{"compound": "RbSn2(PO4)3", "space_group": "R-3", "method": "r²SCAN", "maximum polar LO phonon wavenumber [cm^-1]": 1223}
{"compound": "GdCuO2", "space_group": "R-3m", "method": "r2SCAN and HSE06", "maximum polar LO phonon wavenumber [cm^-1]": 723}
{"compound": "SnSe", "space_group": "P2_1/m", "method": "r2SCAN and r2SCAN+rVV10", "maximum polar LO phonon wavenumber [cm^-1]": 184}
{"compound": "Ca2CdP2", "space_group": "Cmc2_1", "method": "r²SCAN", "maximum polar LO phonon wavenumber [cm^-1]": 341}
{"compound": "SnO2", "space_group": "Pbcn", "method": "r²SCAN", "maximum polar LO phonon wavenumber [cm^-1]": 745}
{"compound": "Ga3AlO6", "space_group": "P-1", "method": "r²SCAN", "maximum polar LO phonon wavenumber [cm^-1]": 816}
{"compound": "Cu3TaTe2S2", "space_group": "Cmm2", "method": "r²SCAN", "maximum polar LO phonon wavenumber [cm^-1]": 413}
{"compound": "AgHf2(PO4)3", "space_group": "R-3c", "method": "r²SCAN", "maximum polar LO phonon wavenumber [cm^-1]": 1249}
{"compound": "Hf3SnO8", "space_group": "P2", "method": "r²SCAN", "maximum polar LO phonon wavenumber [cm^-1]": 774}
{"compound": "tsumgallite (GaO(OH))", "method": "r²SCAN", "maximum polar LO phonon wavenumber [cm^-1]": 3243}
{"compound": "CrSO4·5H2O", "space_group": "P-1", "method": "r2SCAN+U+rVV10 and HSE06", "maximum polar LO phonon wavenumber [cm^-1]": 3659}
{"compound": "Na2Ni3(PO4)2(OH)2", "space_group": "C2/m", "method": "r2SCAN+U and HSE06", "maximum polar LO phonon wavenumber [cm^-1]": 3541}
{"compound": "BiInSe2", "space_group": "R3m", "method": "r2SCAN and r2SCAN+rVV10", "maximum polar LO phonon wavenumber [cm^-1]": 165}
{"compound": "Rb2NaMnF6", "space_group": "I4/mmm", "method": "r2SCAN+U and HSE06", "maximum polar LO phonon wavenumber [cm^-1]": 614}
{"compound": "C2H8Cl2MnN4O2", "space_group": "Iba2", "method": "r2SCAN+rVV10 and HSE06", "maximum polar LO phonon wavenumber [cm^-1]": 3642}
{"compound": "SrAg2O4", "space_group": "I4_1/a", "method": "r²SCAN", "maximum polar LO phonon wavenumber [cm^-1]": 646}
{"compound": "Ba3YPtRuO9", "space_group": "C2/m", "method": "r2SCAN and HSE06", "maximum polar LO phonon wavenumber [cm^-1]": 768}
{"compound": "Ga2CrMoO6", "space_group": "C2/c", "method": "r2SCAN+U and HSE06", "maximum polar LO phonon wavenumber [cm^-1]": 779}
{"compound": "lindbergite (MnC2O4·2H2O)", "method": "r2SCAN+U+rVV10 and HSE06", "maximum polar LO phonon wavenumber [cm^-1]": 3577}
{"compound": "Ba3Sb2P", "space_group": "P-62m", "method": "r2SCAN and r2SCAN+rVV10", "maximum polar LO phonon wavenumber [cm^-1]": 203}
{"compound": "Pb4(CO3)Cl6·H2O", "space_group": "P2_1/m", "method": "r2SCAN and r2SCAN+rVV10", "maximum polar LO phonon wavenumber [cm^-1]": 3589}
{"compound": "YCuOS", "space_group": "P4/nmm", "method": "r²SCAN", "maximum polar LO phonon wavenumber [cm^-1]": 601}
{"compound": "ZnIn2Te3Se", "space_group": "P1", "method": "r2SCAN and r2SCAN+rVV10", "maximum polar LO phonon wavenumber [cm^-1]": 213}
{"compound": "tetradymite Bi2Te2S", "method": "r2SCAN and r2SCAN+rVV10", "maximum polar LO phonon wavenumber [cm^-1]": 228}